Q: What does DFT-r2SCAN give for Ga2Pt2Lu (11-20) in P-3m1?
A: The work function is 4.0 eV.

Task: estimate the DFT-r2SCAN result for Re2WZr6 (010) in Cmcm.
Answer: work function 2.8 eV

Task: estimate the DFT-r2SCAN result for the (013) surface of MgSi in P21/m.
Answer: work function 4.2 eV

Q: What does r2SCAN+rVV10 give for Nb3TiS8 (001) in P2/m?
A: The work function is 5.7 eV.

Q: What does DFT-r2SCAN give for Pb3Ti5 (011) in Cmcm?
A: The work function is 4.0 eV.

Q: What does DFT-r2SCAN give for Al4Ti (231) in I4/m?
A: The work function is 4.0 eV.

Task: estimate the DFT-PBEsol result for SnAu2Pa (331) in Fm-3m.
Answer: work function 4.4 eV

Q: What does DFT-r2SCAN give for C14 Laves phase Tc2Y (0001)?
A: The work function is 2.7 eV.